Computed values

Compound, Space group, Method, Remark, Formation energy from the elements [eV/atom], measured
tetragonal TiAgAl, "I4mm, tetragonal", MACE-MPA-0 (machine-learned potential), -, -0.2, -
tetragonal RhPtNiAl3, "P4mm, tetragonal", LDA, doubtful: it includes the strain energy of another functional's geometry, -0.9, -
cubic VFeP, "F-43m, cubic", PET-OMat-S (machine-learned potential), -, -0.7, -
LiCd2P2, I4/mmm, PBEsol, -, 0.0, -
hexagonal AuIn2Sn, "P-6m2, hexagonal", vdW-DF-cx, -, 0.0, -
TaW2, I4/mmm, PBEsol, -, -0.1, -
AgCuGa, P3m1, PBEsol, -, 0.0, -
tetragonal W7Mo, "P-4m2, tetragonal", r2SCAN, -, 0.1, -
trigonal AlNbCP, "P3m1, trigonal", PBEsol, -, -0.1, -
Ca2ZnAs2, I4/mmm, PBEsol+D3, -, -0.7, -
A15 Cr3Si, -, LDA, -, -0.4, formation enthalpy = -30 kcal/mol (298 K)
In2AlAsSb2, I-4m2, r2SCAN, -, -0.3, -